Simulation summary

Formula	System	Functional	Remark	Result
amorphous phase of In-Ga-Zn-O with 3:1:1 cation stoichiometry	O atom (bonded to 3 In; 3.30 Å from the defect) at an O vacancy (charge +2; the missing O was bonded to 4 In; nearest metals In at 2.2 Å, In at 2.5 Å, In at 2.6 Å, In at 2.7 Å and In at 3.1 Å)	DFT-r2SCAN	such values missed their lab check; a learned potential made the glass	C_Q(¹⁷O) 5.21 MHz; quadrupolar asymmetry parameter η_Q 0.39
non-crystalline Ga2O3	O atom (bonded to 3 Ga; 3.83 Å from the defect) at interstitial H (charge -1; as H on metal; nearest metals Ga at 1.6 Å, Ga at 1.8 Å, Ga at 3.3 Å, Ga at 3.3 Å and Ga at 3.4 Å)	LAK on r2SCAN geometries	such values missed their lab check; a learned potential made the glass; usually not the lowest form at this charge	C_Q(¹⁷O) 4.25 MHz
non-crystalline In-Zn oxide of metal composition In:Zn = 5:1	O atom (bonded to 4 In; 3.18 Å from the defect) at an O vacancy holding one H (charge +1; as H on metal; the missing O was bonded to 1 In and 2 Zn; nearest metals Zn at 1.8 Å, Zn at 1.9 Å, In at 2.0 Å, In at 3.2 Å and In at 3.7 Å)	LAK on r2SCAN geometries	such values missed their lab check; a learned potential made the glass	C_Q(¹⁷O) -1.86 MHz
amorphous In-Ga-Zn oxide (In:Ga:Zn = 5:1:3)	O atom (bonded to 2 In and 2 Zn; 3.01 Å from the defect) at an O vacancy (charge +2; the missing O was bonded to 1 In and 3 Zn; nearest metals Zn at 2.2 Å, In at 2.2 Å, Zn at 2.3 Å, Zn at 2.3 Å and In at 2.8 Å)	DFT-r2SCAN	such values missed their lab check; a learned potential made the glass	C_Q(¹⁷O) -2.10 MHz; quadrupolar asymmetry parameter η_Q 0.32
amorphous phase of In-Ga-Zn-O with 2:3:1 cation stoichiometry	O atom (bonded to 4 In at 2.17 to 2.23 Å), quenched sample no. 7, free of defects	r2SCAN with semicore states	such values missed their lab check; a learned potential made the glass	C_Q(¹⁷O) 1.06 MHz
non-crystalline Ga-Zn oxide of metal composition Ga:Zn = 2:1	O atom (bonded to 2 Ga and 2 Zn; to 2 Ga and 1 Zn without the defect; 2.60 Å from the defect) at an O vacancy holding one H (charge -1; as H on metal; the missing O was bonded to 2 Ga and 1 Zn; nearest metals Ga at 1.4 Å, Zn at 1.8 Å, Ga at 2.2 Å, Ga at 3.1 Å and Ga at 3.2 Å)	HSE06 on r2SCAN geometries	such values missed their lab check; a learned potential made the glass; metals trap two of the electrons	C_Q(¹⁷O) 3.47 MHz
amorphous Ga-Zn oxide (Ga:Zn = 5:1)	O atom (bonded to 2 Ga and 1 Zn; 3.60 Å from the defect) at an O vacancy holding two H (charge +2; as one H on metal and a hydroxyl; the missing O was bonded to 3 Ga; nearest metals Ga at 1.6 Å, Ga at 2.6 Å, Ga at 3.0 Å, Ga at 3.3 Å and Ga at 3.3 Å)	HSE06 on r2SCAN geometries	such values missed their lab check; a learned potential made the glass; the sign means little, as η is near 1	C_Q(¹⁷O) 4.55 MHz
amorphous Ga-Zn oxide (Ga:Zn = 1:2)	O atom (bonded to 1 Ga and 2 Zn; to 1 Ga and 3 Zn without the defect; 2.75 Å from the defect) at interstitial H (charge -1; as H on metal; nearest metals Zn at 1.6 Å, Zn at 1.8 Å, Ga at 3.2 Å, Ga at 3.4 Å and Zn at 3.5 Å)	LAK on r2SCAN geometries	such values missed their lab check; a learned potential made the glass; usually not the lowest form at this charge; includes a lasting rearrangement of the glass	C_Q(¹⁷O) 4.72 MHz
amorphous phase of In-Ga-Zn-O with 5:1:6 cation stoichiometry	O atom (bonded to 1 In, 1 Ga and 1 Zn; 3.14 Å from the defect) at an O vacancy (charge +2; the missing O was bonded to 2 In and 1 Ga; nearest metals Ga at 1.8 Å, In at 2.4 Å, In at 2.6 Å, Zn at 3.2 Å and In at 3.5 Å)	HSE06 on r2SCAN geometries	such values missed their lab check; a learned potential made the glass	C_Q(¹⁷O) 4.69 MHz
amorphous In-Ga-Zn oxide (In:Ga:Zn = 1:4:1)	O atom (bonded to 3 Ga at 1.83 to 1.94 Å), defect-free, quenched sample 6	r2SCAN with semicore states	such values missed their lab check; a learned potential made the glass	C_Q(¹⁷O) 5.70 MHz
amorphous phase of In-Ga-Zn-O with 1:3:6 cation stoichiometry	O atom (bonded to 1 Ga and 3 Zn; 3.50 Å from the defect) at an O vacancy (charge +2; the missing O was bonded to 4 Zn; nearest metals Zn at 2.4 Å, Zn at 2.8 Å, Zn at 3.0 Å, Zn at 3.1 Å and Ga at 3.6 Å)	DFT-r2SCAN	such values missed their lab check; a learned potential made the glass; includes a lasting rearrangement of the glass	C_Q(¹⁷O) -2.52 MHz; quadrupolar asymmetry parameter η_Q 0.31
amorphous In-Ga-Zn oxide (In:Ga:Zn = 10:1:1)	O atom (bonded to 4 In; 3.95 Å from the defect) at interstitial H (charge -1; as H on metal; nearest metals In at 1.9 Å, In at 2.2 Å, Ga at 2.9 Å, Zn at 2.9 Å and In at 3.1 Å)	LAK on r2SCAN geometries	such values missed their lab check; a learned potential made the glass; usually not the lowest form at this charge; the sign means little, as η is near 1	C_Q(¹⁷O) 0.95 MHz
non-crystalline In-Zn oxide of metal composition In:Zn = 2:1	O atom (bonded to 3 In and 1 Zn; 3.99 Å from the defect) at interstitial H (charge -1; as H on metal; nearest metals In at 1.9 Å, In at 2.0 Å, In at 2.2 Å, In at 3.0 Å and Zn at 3.3 Å)	LAK on r2SCAN geometries	such values missed their lab check; a learned potential made the glass; usually not the lowest form at this charge; includes a lasting rearrangement of the glass	C_Q(¹⁷O) -3.27 MHz
amorphous phase of In-Ga-Zn-O with 1:1:4 cation stoichiometry	O atom (bonded to 1 In, 1 Ga and 2 Zn; to 1 In, 1 Ga and 1 Zn without the defect; 2.86 Å from the defect) at interstitial H (charge -1; as H on metal; nearest metals In at 1.8 Å, In at 2.1 Å, Zn at 2.2 Å, Zn at 2.4 Å and Zn at 3.2 Å)	LAK on r2SCAN geometries	such values missed their lab check; a learned potential made the glass; usually not the lowest form at this charge; the sign means little, as η is near 1	C_Q(¹⁷O) -3.18 MHz
non-crystalline In-Ga oxide of metal composition In:Ga = 1:1	O atom (bonded to 2 In and 2 Ga; 3.05 Å from the defect) at interstitial H (charge -1; as H on metal; nearest metals Ga at 1.8 Å, In at 2.1 Å, In at 2.3 Å, In at 3.0 Å and Ga at 3.3 Å)	DFT-r2SCAN	such values missed their lab check; a learned potential made the glass; usually not the lowest form at this charge	C_Q(¹⁷O) -2.75 MHz; quadrupolar asymmetry parameter η_Q 0.83
non-crystalline In-Ga oxide of metal composition In:Ga = 1:2	O atom (bonded to 1 In and 3 Ga; 3.93 Å from the defect) at an O vacancy with one H 3.6 Å away (charge -1; as H on metal; the missing O was bonded to 1 In and 2 Ga; the metals nearest to the vacant site are In at 1.5 Å, Ga at 1.7 Å, In at 2.5 Å, Ga at 3.0 Å and Ga at 3.3 Å)	LAK on r2SCAN geometries	such values missed their lab check; a learned potential made the glass; metals trap two of the electrons, and in HSE06 such forms are almost never as stable as charge +1	C_Q(¹⁷O) 2.73 MHz
amorphous phase of In-Ga-Zn-O with 3:1:2 cation stoichiometry	O atom (bonded to 3 In and 1 Zn; 2.62 Å from the defect) at an O vacancy holding two H (charge +2; as one H on metal and a hydroxyl; the missing O was bonded to 4 In; nearest metals In at 2.1 Å, In at 2.3 Å, In at 2.3 Å, In at 2.6 Å and Ga at 3.5 Å)	LAK on r2SCAN geometries	such values missed their lab check; a learned potential made the glass	C_Q(¹⁷O) -2.97 MHz
amorphous In-Ga oxide (In:Ga = 3:1)	O atom (bonded to 3 In; 2.44 Å from the defect) at interstitial H (charge +1; as a hydroxyl; nearest metals Ga at 2.4 Å, In at 2.6 Å, In at 2.7 Å, In at 3.4 Å and In at 3.6 Å)	DFT-r2SCAN	such values missed their lab check; a learned potential made the glass	C_Q(¹⁷O) 4.47 MHz; quadrupolar asymmetry parameter η_Q 0.36
amorphous phase of In-Ga-Zn-O with 4:1:1 cation stoichiometry	O atom (bonded to 2 In and 1 Ga; to 3 In and 1 Ga without the defect; 3.39 Å from the defect) at an O vacancy with one H 4.0 Å away (charge -1; as H on metal; the missing O was bonded to 4 In; the metals nearest to the vacant site are In at 1.7 Å, In at 1.9 Å, In at 2.0 Å, Zn at 3.7 Å and Ga at 3.8 Å)	DFT-r2SCAN	such values missed their lab check; a learned potential made the glass; metals trap two of the electrons, and in HSE06 such forms are almost never as stable as charge +1; the sign means little, as η is near 1	C_Q(¹⁷O) -3.72 MHz; quadrupolar asymmetry parameter η_Q 0.97
non-crystalline In-Zn oxide of metal composition In:Zn = 1:5	O atom (bonded to 1 In and 3 Zn; 3.88 Å from the defect) (the lower in coupling of 2 such) at interstitial H (charge +1; as a hydroxyl; nearest metals Zn at 2.3 Å, Zn at 2.4 Å, Zn at 2.8 Å, Zn at 2.8 Å and Zn at 2.8 Å)	HSE06 on r2SCAN geometries	such values missed their lab check; a learned potential made the glass	C_Q(¹⁷O) -3.51 MHz
amorphous phase of In-Ga-Zn-O with 3:2:1 cation stoichiometry	O atom (bonded to 2 In and 1 Ga; to 3 In and 1 Ga without the defect; 3.05 Å from the defect) at an O vacancy (charge +2; the missing O was bonded to 3 In; nearest metals In at 2.0 Å, In at 2.3 Å, In at 2.4 Å, Ga at 3.1 Å and Ga at 3.4 Å)	DFT-r2SCAN	such values missed their lab check; a learned potential made the glass; the sign means little, as η is near 1	C_Q(¹⁷O) 2.95 MHz; quadrupolar asymmetry parameter η_Q 0.95
non-crystalline In-Ga oxide of metal composition In:Ga = 1:5	O atom (of a hydroxyl; neighbours Ga at 2.02 Å (which has 5 O), In at 2.11 Å (5 O); H at 0.979 Å; 0.98 Å from the defect) at interstitial H (charge -1; as a hydroxyl; nearest metals Ga at 2.4 Å, Ga at 2.5 Å, In at 2.6 Å, Ga at 3.0 Å and Ga at 3.1 Å)	LAK on r2SCAN geometries	such values missed their lab check; a learned potential made the glass; metals trap two of the electrons, and in HSE06 such forms are almost never as stable as charge +1	C_Q(¹⁷O) 6.43 MHz; quadrupolar asymmetry parameter η_Q 0.70
amorphous In-Ga-Zn oxide (In:Ga:Zn = 1:2:1)	O atom (bonded to 1 In, 1 Ga and 1 Zn at 1.81 to 2.11 Å) (the lower in coupling of 2 such), defect-free, quenched sample 7	LAK on r2SCAN geometries	such values missed their lab check; a learned potential made the glass	C_Q(¹⁷O) -3.41 MHz
non-crystalline In-Zn oxide of metal composition In:Zn = 1:2	O atom (bonded to 2 In and 2 Zn at 1.96 to 2.23 Å), quenched sample no. 4, free of defects	LAK on r2SCAN geometries	such values missed their lab check; a learned potential made the glass	C_Q(¹⁷O) -2.23 MHz
amorphous In-Ga-Zn oxide (In:Ga:Zn = 2:1:3)	O atom (bonded to 2 In, 1 Ga and 1 Zn; 3.13 Å from the defect) at an O vacancy holding one H (charge -1; as H on metal; the missing O was bonded to 1 In, 1 Ga and 1 Zn; nearest metals Zn at 1.7 Å, Ga at 1.7 Å, In at 2.3 Å, In at 2.8 Å and Zn at 3.2 Å)	HSE06 on r2SCAN geometries	such values missed their lab check; a learned potential made the glass; it may ionize in a larger cell; metals trap two of the electrons, and in HSE06 such forms are almost never as stable as charge +1	C_Q(¹⁷O) -1.65 MHz
non-crystalline In-Zn oxide of metal composition In:Zn = 1:3	O atom (bonded to 2 In and 2 Zn; 2.71 Å from the defect) at an O vacancy with one H 3.5 Å away (charge -1; as H on metal; the missing O was bonded to 1 In and 3 Zn; the metals nearest to the vacant site are Zn at 1.5 Å, Zn at 2.0 Å, Zn at 2.1 Å, In at 2.1 Å and In at 3.5 Å)	HSE06 on r2SCAN geometries	such values missed their lab check; a learned potential made the glass; it may ionize in a larger cell; metals trap two of the electrons, and in HSE06 such forms are almost never as stable as charge +1	C_Q(¹⁷O) -1.73 MHz
non-crystalline In-Ga oxide of metal composition In:Ga = 2:1	O atom (bonded to 3 In and 1 Ga; 2.97 Å from the defect) at an O vacancy holding one H (charge +1; as H on metal; the missing O was bonded to 2 In and 1 Ga; nearest metals Ga at 1.9 Å, In at 2.1 Å, In at 2.2 Å, In at 3.4 Å and In at 3.6 Å)	DFT-r2SCAN	such values missed their lab check; a learned potential made the glass	C_Q(¹⁷O) -3.13 MHz; quadrupolar asymmetry parameter η_Q 0.51
non-crystalline Ga-Zn oxide of metal composition Ga:Zn = 1:5	O atom (bonded to 1 Ga and 2 Zn; 3.72 Å from the defect) at an O vacancy (charge +2; the missing O was bonded to 1 Ga and 3 Zn; nearest metals Zn at 2.0 Å, Zn at 2.4 Å, Zn at 2.6 Å, Ga at 2.6 Å and Zn at 3.0 Å)	LAK on r2SCAN geometries	such values missed their lab check; a learned potential made the glass	C_Q(¹⁷O) 3.28 MHz
low-density non-crystalline InGaZnO4 (mass density 5.24 g/cm³)	O atom (bonded to 1 In and 2 Zn; 3.72 Å from the defect) at interstitial H (charge +1; as a hydroxyl; nearest metals Zn at 2.5 Å, Zn at 2.6 Å, Ga at 3.3 Å, Zn at 3.4 Å and In at 3.4 Å)	HSE06 on r2SCAN geometries	such values missed their lab check; a learned potential made the glass; includes a lasting rearrangement of the glass	C_Q(¹⁷O) 5.33 MHz